Computed values

PBEsol+SOC run on rhombohedral NbMo (R-3m, #166) finished: D(E) averaged from about 0.2 eV below to about 0.2 eV above EF = 0.893 states/eV per atom, average band velocity magnitude at EF = 5.803 10⁵ m/s